{"formula": "rhombohedral Mn3Fe8Co", "sg": "R32", "case": "-2.25% uniaxial strain along [1-100]", "xc": "PET-OMat-S (machine-learned potential)", "total energy per atom referenced to zero strain [meV atom⁻¹]": 6.078, "uniaxial tensile stress (negative in compression) [GPa]": -8.820}